AlZnAsS (No. 160), As vacancy (V<sub>As</sub>)
functional: DD-RSH-CAM
remark: further charges may be stable
ε(+/3+) − E<sub>v</sub>: 0.52 eV
E<sub>c</sub> − ε(+/3+): 2.12 eV
ε(-/+) − E<sub>v</sub>: 1.46 eV
E<sub>c</sub> − ε(-/+): 1.18 eV

SnIn<sub>2</sub>ZnP<sub>4</sub> (No. 121), substitutional Li impurity at the Zn site (Li<sub>Zn</sub>)
functional: r2SCAN with HSE06 band edges
ε(-/0) − E<sub>v</sub>: 0.03 eV
E<sub>c</sub> − ε(-/0): 1.42 eV

MoMgBa<sub>2</sub>O<sub>6</sub> (No. 225), substitutional K impurity at the Ba site (K<sub>Ba</sub>)
functional: DFT-HSE06
ε(0/+) − E<sub>v</sub>: 0.60 eV
E<sub>c</sub> − ε(0/+): 2.86 eV
ε(-/0) − E<sub>v</sub>: 0.64 eV
E<sub>c</sub> − ε(-/0): 2.82 eV

CdMg<sub>2</sub>Te<sub>3</sub> (No. 9), substitutional vanadium impurity at the Mg site, 4a position with (x, y, z) = (0, 0.08, 0)
functional: r2SCAN+rVV10 with HSE06 band edges
ε(0/+) − E<sub>v</sub>: 1.15 eV
E<sub>c</sub> − ε(0/+): 1.56 eV